Calculated properties

Compound  Symmetry  System  Method  Surface energy per unit area [J/m2]
Ir₂MgO₆  P4₂/mnm  (100) surface, top layer 3 O, then MgIr₂  r2SCAN  1.76
Fe₂OS₂Sr  Pmmn  (031) surface, top layer half a layer of O, then 2 S  r2SCAN  0.65
CdC6O4Cl2·3H2O  C2/c  (011) surface, ending in O (out of OH) over H (out of OH) and Cl  r²SCAN+rVV10  0.46
GdAl2Si2  P-3m1  (10-10) surface, ending in half a plane of Gd over AlSi  r2SCAN  1.25
Cr₅Ge₃  I4/mcm  (100) surface, top layer Cr, then Ge  r2SCAN  1.19
Ba₃C₃IrN₃  P6₃/m  (112̄0) surface, top layer N (out of BaN), then Ba, N, C, Ba (out of BaN) and BaCN  r2SCAN  0.53
Hf3Ge  P42/n  (001) surface, ending in Hf (out of HfGe) over Ge (out of HfGe), Hf, 2 Hf, Hf, HfGe and HfGe  r2SCAN  2.00
AuEuIn₄  Cmcm  (112) surface, top layer In, then Au  r2SCAN  0.60
AgAuP₃  C2/m  (010) surface, top layer half a layer of Ag, then 2 P  r2SCAN  0.69
β-LaSc3(BO3)4  R32  (01-12) surface, ending in half a plane of O over ScB, half a plane of O and O  r2SCAN  1.15
La4Al2O9  P21/c  (001) surface, ending in 2 O over La, La, O, half a plane of O and Al  r2SCAN  1.38
AsPt₅Zn  P4/mmm  (101) surface, top layer half a layer of Pt, then Pt and Pt  r2SCAN  1.68
Ag₂F₂O₆Se₂Zr  Cmce  (021) surface, top layer half a layer of Ag₂Se₄, then O  r2SCAN  0.61
NbO₂₅Ta₉  I4̄  (100) surface, top layer half a layer of O, then TaO  r2SCAN  1.15
GeLi₂O₄Rb₂  P1̄  (001) surface, top layer Rb, then O  r2SCAN  0.47
BaDy₂O₅Pd  P4/mbm  (100) surface, top layer Dy, then 2 O  r2SCAN  1.68
Fe₂O₆Te  P4₂/mnm  (110) surface, top layer 3 O, then Fe₄Te₂O₆  r²SCAN+U  1.16
La₅NO₂S₄  C2/m  (201) surface, top layer S, then O  r2SCAN  0.77
T′-La₂O₄Pd  I4/mmm  (101) surface, top layer half a layer of O, then La  r2SCAN  1.00
pyrochlore Bi₂O₇Sn₂  -  (100) surface, top layer half a layer of Bi₂Sn₂, then O  r2SCAN  1.49
CdS  P6₃mc  (101̄0) surface, top layer half a layer of Cd₂S₂, then CdS  r²SCAN+rVV10  0.70
orthorhombic CMo₂  -  (010) surface, top layer CMo2, then CMo2  r2SCAN  3.09
Co₃Sn₂  Pnma  (001) surface, top layer Sn, then 3 Co  r2SCAN  1.26
CoNa₄O₄  P1̄  (101̄) surface, top layer Na, then NaO  r²SCAN+U  0.57